DFT results

compound, symmetry, system, theory, remark, result
IrO2, "P42/mnm, tetragonal", "C_{i} migration, kick-out ground state C_O, highest-energy saddle point of three-dimensional diffusion, 3 O nearest neighbours", r²SCAN, "rough, from a coarse k-mesh", relaxation volume 10.6 Å³
ZB InP, -, "point defect Au_{In}, lowest-energy structure taken separately for each charge", HSE06, the spin is unsure, "relaxation volume (charge 0) -7.8 Å³; slope of the formation energy with tensile biaxial strain in the (001) plane (charge 0, minimum over orientations) -5 meV/%; slope of the formation energy with tensile biaxial strain in the (001) plane (charge 0, maximum over orientations) 49 meV/%; slope of the formation energy with tensile strain under uniaxial stress along [110] (charge 0, minimum over orientations) -34 meV/%; slope of the formation energy with tensile strain under uniaxial stress along [110] (charge 0, maximum over orientations) 30 meV/%"
rhombohedral AlLaO3, "R-3c, rhombohedral", "point defect He_{i}, most stable configuration on the diffusion path", HSE06, "rough, as the host's stress is far from linear; depends on the cell's size; not checked against measurements", relaxation volume (charge 0) 5.9 Å³
theta-Al2O3, C2/m, "C on O's site next to a vacancy of O, in the lowest form on its migration path", HSE06, a rival form or path lies close; not checked against measurements, "relaxation volume (charge -2, Fermi level at the valence band top) 8.7 Å³; relaxation volume (charge -2, Fermi level at the conduction band bottom) -5.8 Å³"
rock-salt TaC, Fm-3m, Ag on Ta's site, PBEsol, not checked against measurements, relaxation volume 3.2 Å³; slope of the formation energy with tensile biaxial strain in the (001) plane -114 meV/%; slope of the formation energy with tensile strain under uniaxial stress along [100] -49 meV/%
wurtzite AlN, -, "(Ti_{Al} + Mg_{Al}) complex, lowest-energy structure taken separately for each charge", HSE06, not checked against measurements, relaxation volume (charge 0) 7.1 Å³; slope of the formation energy with tensile biaxial strain in the (001) plane (charge 0) -193 meV/%; slope of the formation energy with tensile strain under uniaxial stress along [100] (charge 0) -68 meV/%
baddeleyite-type HfO2, -, "(W_{Hf} + Mg_{Hf}) complex, lowest-energy structure taken separately for each charge", DD-r²SCAN, not checked against measurements, relaxation volume (charge 0) -6.5 Å³; slope of the formation energy with tensile biaxial strain in the (001) plane (charge 0) 119 meV/%; slope of the formation energy with tensile strain under uniaxial stress along [100] (charge 0) 31 meV/%
4H-CSi, "P63mc, hexagonal", "(Mg_{Si} + F_{C}) complex, lowest-energy structure taken separately for each charge", HSE06, not checked against measurements, "relaxation volume (charge +1, Fermi level at the valence band top) 9.0 Å³; relaxation volume (charge +1, Fermi level at the conduction band bottom) 9.4 Å³; slope of the formation energy with tensile biaxial strain in the (001) plane (charge +1, Fermi level at the valence band top) -263 meV/%; slope of the formation energy with tensile strain under uniaxial stress along [100] (charge +1, Fermi level at the valence band top, minimum over orientations) -133 meV/%; slope of the formation energy with tensile strain under uniaxial stress along [100] (charge +1, Fermi level at the valence band top, maximum over orientations) -87 meV/%"
bixbyite In2O3, Ia-3, "Mg on In's site next to N on O's site, in its lowest form at each charge", HSE06, not checked against measurements, "relaxation volume (charge +1, Fermi level at the valence band top) 0.0 Å³; relaxation volume (charge +1, Fermi level at the conduction band bottom) 5.9 Å³"
rutile SnO2, P42/mnm, "Mo on Sn's site, in its lowest form at each charge", r²SCAN, not checked against measurements, "relaxation volume (charge +1, Fermi level at the valence band top) -4.1 Å³; relaxation volume (charge +1, Fermi level at the conduction band bottom) 4.5 Å³"
wurtzite GaN, P63mc, "Fe on Ga's site next to Li on Ga's site, in its lowest form at each charge", DD-r²SCAN, the spin is unsure; not checked against measurements, "relaxation volume (charge 0) 3.1 Å³; slope of the formation energy with tensile biaxial strain in the (001) plane (charge 0) -78 meV/%; slope of the formation energy with tensile strain under uniaxial stress along [100] (charge 0, minimum over orientations) -37 meV/%; slope of the formation energy with tensile strain under uniaxial stress along [100] (charge 0, maximum over orientations) -21 meV/%"
zinc-blende GaAs, F-43m, "N on As's site next to a vacancy of Ga, in its lowest form at each charge", DD-r²SCAN, the spin is unsure, "relaxation volume (charge -1, Fermi level at the valence band top) -30.1 Å³; relaxation volume (charge -1, Fermi level at the conduction band bottom) -48.3 Å³; slope of the formation energy with tensile biaxial strain in the (001) plane (charge -1, Fermi level at the valence band top) 161 meV/%; slope of the formation energy with tensile strain under uniaxial stress along [110] (charge -1, Fermi level at the valence band top, minimum over orientations) 27 meV/%; slope of the formation energy with tensile strain under uniaxial stress along [110] (charge -1, Fermi level at the valence band top, maximum over orientations) 131 meV/%"
Al, "Fm-3m, cubic", (V_{Al} + N_{i}) complex, r²SCAN, -, relaxation volume (216-site supercell) 0.5 Å³; distance from the defect atom to the nearest Al atom 1.93 Å; distance from the N defect atom to the center of the vacant site 2.21 Å
monoclinic Ga2O3, -, "(C_{O} + Be_{Ga}) complex, lowest-energy structure taken separately for each charge", HSE06, not checked against measurements, "relaxation volume (charge +3, Fermi level at the valence band top) 6.0 Å³; relaxation volume (charge +3, Fermi level at the conduction band bottom) 28.2 Å³; slope of the formation energy with tensile biaxial strain in the (001) plane (charge +3, Fermi level at the valence band top) 102 meV/%; slope of the formation energy with tensile strain under uniaxial stress along [100] (charge +3, Fermi level at the valence band top) 125 meV/%"
alpha-quartz O2Si, "P3221, trigonal", "(Zr_{Si} + C_{Si}) complex, lowest-energy structure taken separately for each charge", r²SCAN, not checked against measurements, "relaxation volume (charge +1, Fermi level at the valence band top) 16.0 Å³; relaxation volume (charge +1, Fermi level at the conduction band bottom) 30.9 Å³"
HfO4Zr, "Pc, monoclinic", "(Sc_{Hf} + Mg_{Hf}) complex, ordered alloy, lowest-energy configuration for each charge state", DD-r²SCAN, not checked against measurements, "relaxation volume (charge -1, Fermi level at the valence band top) 3.2 Å³; relaxation volume (charge -1, Fermi level at the conduction band bottom) 1.0 Å³; slope of the formation energy with tensile biaxial strain in the (001) plane (charge -1, Fermi level at the valence band top) 31 meV/%; slope of the formation energy with tensile strain under uniaxial stress along [100] (charge -1, Fermi level at the valence band top) 79 meV/%"
zincblende GaSb, "F-43m, cubic", "(Te_{Sb} + Si_{Sb}) complex, lowest-energy structure taken separately for each charge", r²SCAN, not checked against measurements, "relaxation volume (charge 0) -11.7 Å³; slope of the formation energy with tensile biaxial strain in the (001) plane (charge 0) 45 meV/%; slope of the formation energy with tensile strain under uniaxial stress along [110] (charge 0, minimum over orientations) 21 meV/%; slope of the formation energy with tensile strain under uniaxial stress along [110] (charge 0, maximum over orientations) 23 meV/%"
monoclinic O2Zr, -, "(Ga_{Zr} + Al_{Zr}) complex, lowest-energy structure taken separately for each charge", DD-r²SCAN, not checked against measurements, "relaxation volume (charge -2, Fermi level at the valence band top) -2.0 Å³; relaxation volume (charge -2, Fermi level at the conduction band bottom) -2.6 Å³; slope of the formation energy with tensile biaxial strain in the (001) plane (charge -2, Fermi level at the valence band top) 220 meV/%; slope of the formation energy with tensile strain under uniaxial stress along [100] (charge -2, Fermi level at the valence band top) -48 meV/%"
zincblende GaP, -, "(Zn_{Ga} + Cd_{Ga}) complex, lowest-energy structure taken separately for each charge", r²SCAN, not checked against measurements, "relaxation volume (charge -1, Fermi level at the valence band top) 7.7 Å³; relaxation volume (charge -1, Fermi level at the conduction band bottom) 10.7 Å³; slope of the formation energy with tensile biaxial strain in the (001) plane (charge -1, Fermi level at the valence band top, minimum over orientations) -64 meV/%; slope of the formation energy with tensile biaxial strain in the (001) plane (charge -1, Fermi level at the valence band top, maximum over orientations) -17 meV/%; slope of the formation energy with tensile strain under uniaxial stress along [110] (charge -1, Fermi level at the valence band top, minimum over orientations) -44 meV/%; slope of the formation energy with tensile strain under uniaxial stress along [110] (charge -1, Fermi level at the valence band top, maximum over orientations) 27 meV/%"
CuAu-I ordered InGaAs2, P-4m2, "C on As's site next to Te on As's site, an ordered alloy, in its lowest form at each charge", r²SCAN, not checked against measurements, "relaxation volume (charge 0) -15.5 Å³; slope of the formation energy with tensile biaxial strain in the (001) plane (charge 0) 51 meV/%; slope of the formation energy with tensile strain under uniaxial stress along [100] of the tetragonal cell (charge 0, minimum over orientations) 20 meV/%; slope of the formation energy with tensile strain under uniaxial stress along [100] of the tetragonal cell (charge 0, maximum over orientations) 30 meV/%"
Al3Sc, "Pm-3m, cubic", "V_Sc–Br complex, Br adjacent to 12 Al", r²SCAN, "rough, from a coarse k-mesh", relaxation volume 10.2 Å³
RuSi, "Pm-3m, cubic", "He_{i} migration, at the highest-energy saddle point for 3D diffusion, He coordinated by 2 Ru and 3 Si", r²SCAN, "rough, from a coarse k-mesh", relaxation volume 11.7 Å³
diamond cubic Si, Fd-3m, "Au on Si's site next to interstitial F, in its lowest form at each charge", HSE06, -, "relaxation volume (charge +1, Fermi level at the valence band top) 15.3 Å³; relaxation volume (charge +1, Fermi level at the conduction band bottom) 12.4 Å³; slope of the formation energy with tensile biaxial strain in the (001) plane (charge +1, Fermi level at the valence band top, minimum over orientations) -133 meV/%; slope of the formation energy with tensile biaxial strain in the (001) plane (charge +1, Fermi level at the valence band top, maximum over orientations) -110 meV/%; slope of the formation energy with tensile strain under uniaxial stress along [110] (charge +1, Fermi level at the valence band top, minimum over orientations) -116 meV/%; slope of the formation energy with tensile strain under uniaxial stress along [110] (charge +1, Fermi level at the valence band top, maximum over orientations) 14 meV/%"
zincblende SeZn, -, "(H_{i} + N_{Se}) complex, lowest-energy structure taken separately for each charge", HSE06, not checked against measurements, "relaxation volume (charge 0) -11.1 Å³; slope of the formation energy with tensile biaxial strain in the (001) plane (charge 0) 37 meV/%; slope of the formation energy with tensile strain under uniaxial stress along [110] (charge 0, minimum over orientations) -2 meV/%; slope of the formation energy with tensile strain under uniaxial stress along [110] (charge 0, maximum over orientations) 39 meV/%"
CW, "P-6m2, hexagonal", "point defect He_{i}, energetically preferred site, He with 3 W and 6 C neighbors", r²SCAN, "rough, from a coarse k-mesh", relaxation volume 4.3 Å³
C, Fd-3m, "Be on C's site next to interstitial H, in its lowest form at each charge", r²SCAN, -, "relaxation volume (charge -1, Fermi level at the valence band top) 5.9 Å³; relaxation volume (charge -1, Fermi level at the conduction band bottom) 5.1 Å³; slope of the formation energy with tensile biaxial strain in the (001) plane (charge -1, Fermi level at the valence band top, minimum over orientations) -319 meV/%; slope of the formation energy with tensile biaxial strain in the (001) plane (charge -1, Fermi level at the valence band top, maximum over orientations) -257 meV/%; slope of the formation energy with tensile strain under uniaxial stress along [110] (charge -1, Fermi level at the valence band top, minimum over orientations) -172 meV/%; slope of the formation energy with tensile strain under uniaxial stress along [110] (charge -1, Fermi level at the valence band top, maximum over orientations) -95 meV/%"
beta-N4Si3, -, "(Ti_{Si} + Si_{N}) complex, lowest-energy structure taken separately for each charge", r²SCAN, the spin is unsure; not checked against measurements, "relaxation volume (charge +2, Fermi level at the valence band top) 3.3 Å³; relaxation volume (charge +2, Fermi level at the conduction band bottom) 7.9 Å³"
sinoite (N2OSi2), -, "point defect B_{i}, most stable configuration on the diffusion path", PBEsol, a rival form or path lies close; not checked against measurements, "relaxation volume (charge +3, Fermi level at the valence band top) -8.7 Å³; relaxation volume (charge +3, Fermi level at the conduction band bottom) 22.5 Å³"
B4 OZn, -, "point defect Br_{O}, lowest-energy structure taken separately for each charge", r²SCAN, not checked against measurements, "relaxation volume (charge +1, Fermi level at the valence band top) 17.9 Å³; relaxation volume (charge +1, Fermi level at the conduction band bottom) 19.5 Å³; slope of the formation energy with tensile biaxial strain in the (001) plane (charge +1, Fermi level at the valence band top) -174 meV/%; slope of the formation energy with tensile strain under uniaxial stress along [100] (charge +1, Fermi level at the valence band top) -46 meV/%"
δ-NTi, -, point defect S_{Ti}, r²SCAN, not checked against measurements, relaxation volume 3.7 Å³; slope of the formation energy with tensile biaxial strain in the (001) plane -108 meV/%; slope of the formation energy with tensile strain under uniaxial stress along [100] -44 meV/%
cubic O3Y2, -, "(V_{Y} + Hf_{Y}) complex, lowest-energy structure taken separately for each charge", DD-r²SCAN, not checked against measurements, "relaxation volume (charge -2, Fermi level at the valence band top) 2.4 Å³; relaxation volume (charge -2, Fermi level at the conduction band bottom) -6.9 Å³; slope of the formation energy with tensile biaxial strain in the (001) plane (charge -2, Fermi level at the valence band top, minimum over orientations) -56 meV/%; slope of the formation energy with tensile biaxial strain in the (001) plane (charge -2, Fermi level at the valence band top, maximum over orientations) 4 meV/%; slope of the formation energy with tensile strain under uniaxial stress along [110] (charge -2, Fermi level at the valence band top, minimum over orientations) -67 meV/%; slope of the formation energy with tensile strain under uniaxial stress along [110] (charge -2, Fermi level at the valence band top, maximum over orientations) 52 meV/%"
B3 AlAs, -, "point defect Ge_{i}, most stable configuration on the diffusion path", PBEsol, not checked against measurements, "relaxation volume (charge +2, Fermi level at the valence band top) 15.4 Å³; relaxation volume (charge +2, Fermi level at the conduction band bottom) 8.0 Å³"